Calculated properties

crystal	symmetry	system	theory	remark	calculated Eg [eV]
intermetallic MnFe2Ni	P3m1	-	HSE06	-	0.00
NbSiSb	P4/nmm	(100) surface, 9.1 Å thick	HSE06	-	0.00
CuGe2As3	Imm2	(010) surface, 5.9 Å thick	HSE06	-	0.00
WHfS4	C2/m	-	r²SCAN+rVV10	-	0.00
HfMn4P2 (hafnium manganese phosphide)	P42/mnm	(001) surface, 9.0 Å thick	HSEsol	-	0.00
Y2CoMnO6	P21/c	(010) surface, 5.6 Å film	HSE12s	-	2.58
Mg6La2Ge3	-	(10-10) film, about 7 Å thick (on the ordered crystal's own axes)	optB86b-vdW	-	0.00
intermetallic WRu2Zn	Fm-3m	(110) surface, 6.4 Å thick	HSE06	-	0.00
BaSr5O6 (barium strontium oxide)	C2/m	(010) surface, 11.0 Å thick	r2SCAN	-	2.12
intermetallic ZnInGa	C2/m	(001) surface, 17.9 Å thick	HSE03+SOC	-	0.00
In8TeS2Se5	Pm	-	HSE06+D3	-	1.30
CuAsF5	C2/c	-	HSEsol	not the ground state	3.86